Simulation summary

## Mg3Zr2TiPd6 (Immm)
PET-MAD-S 1.6 (machine-learned potential) results
transverse speed of sound in a polycrystal: 1.829 km/s
elastic Debye temperature: 240.5 K